r²SCAN gives Mg_B-doped cubic BN (F-43m) at 6.25% B-site occupancy (5.3×10^21 cm^-3) (periodic charge-neutral doping, pristine r2SCAN lattice constants) (remark: not checked against measurements) a mean linear eigenstrain of the cell of 1.782 %, a ratio of linear lattice strain to dopant concentration, ε/N of 3.35 Å³ and a computed bandgap shift caused solely by the dopants' lattice strain of -0.070 eV.
r²SCAN gives Sb_Ga-doped α-Ga2O3 (R-3c) at 6.25% Ga-site occupancy (2.6×10^21 cm^-3) (periodic charge-neutral doping, pristine r2SCAN lattice constants) (remark: not checked against measurements) a mean linear eigenstrain of the cell of 1.020 %, a lattice strain parallel to c on releasing the cell constraint of 0.259 %, a lattice strain ε_⊥c for an unconstrained cell of 1.401 %, a ratio of linear lattice strain to dopant concentration, ε/N of 3.94 Å³ and a computed bandgap shift caused solely by the dopants' lattice strain of -0.358 eV.